Calculated properties

Formula, Symmetry, Case, Functional, Remark, Result
ZrTiNbN3(0 1 0) slab, Imm2, thickness t = 6.6 Å, DFT-PBEsol, -, average nearest-neighbour interatomic distance 2.108 Å; separation of the film's two opposite outermost atomic planes 4.596 Å; minimum nearest-neighbour distance 2.007 Å
LaHg2, P6/mmm, "neutral interstitial O atom (O_{i}), biaxially strained by -1% in the (0001) plane, cell of 36 atoms", DFT-PBEsol, -, greatest distance moved by any host atom 0.668 Å
PbSe, -, "(001) film, about 9 Å thick, with Sr for the outermost Pb", revPBE, -, E_vac − E_VBM 3.99 eV
LiAgPdH2, Cmcm, -, DFT-PBE, doubtful: it relaxed to a cell whose proportions differ from the given one's by over 8%, E_form -0.18 eV/atom
TaW, Cmme, -, PET-OMAD-S (machine-learned potential), -, E_form -0.02 eV/atom
Si2GeO6, C2, -, DFT-PBE, -, lattice constant a 8.806 Å; unit-cell parameter b 4.999 Å; c-axis length 5.573 Å
NaGaSi2O6, C2/c, -, mBJ, -, calculated largest Eg near the Fermi energy 6.372 eV; calculated highest occupied to lowest unoccupied eigenvalue gap 6.372 eV
ZrTiO4, Pmc21, "neutral Ti-on-Zr antisite (TiZr), supercell size: 24 atoms, reference: pure elements", DFT (r2SCAN), doubtful: it includes the strain energy of another functional's geometry, ΔEf 0.64 eV